DFT results

LAK ΔSCF on r²SCAN geometries run on amorphous InGaZnO4 of low density (4.75 g/cm³), nearest metal to an H on metal at an O vacancy holding one H (charge -1; with two electrons trapped on metals) (remark: not checked against measurements; a learned potential made the glass; some sites may ionize in a larger cell; most sites are probably less stable than at charge +1) finished: 1σ spread of the Zn 2p core-level binding-energy shift over 4 sites where that atom is Zn = 0.47 eV
HSE06 ΔSCF on r²SCAN geometries run on amorphous In-Ga-Zn oxide (In:Ga:Zn = 4:1:1), nearest metal to an H on metal at interstitial H (charge -1) (remark: not checked against measurements; a learned potential made the glass; some sites include a lasting rearrangement of the glass; most sites probably have a lower form) finished: 1σ spread of the Zn 2p core-level binding-energy shift over 5 sites where that atom is Zn = 0.11 eV
LAK ΔSCF on r²SCAN geometries run on amorphous Ga-Zn mixed oxide with a molar Ga-to-Zn ratio of 1:5, metal with a share of the trapped electrons at interstitial H (charge -1; with two electrons trapped on metals) (remark: not checked against measurements; a learned potential made the glass; some sites may ionize in a larger cell; most sites include a lasting rearrangement of the glass; most sites are probably less stable than at charge +1) finished: 1σ spread of the Zn 2p core-level binding-energy shift over 12 sites where that atom is Zn = 0.32 eV